Calculated properties

Calculations on LiY2TaO6 (R3) with r2SCAN shifted to the HSE06 gap yield a long-wavelength index of refraction of 1.93, an ε_∞ of 3.72, a n at 589 nm of 1.96, a long-wavelength refractive-index anisotropy of 0.043, a double refraction for 589 nm light of 0.046 and an Abbe number of 42.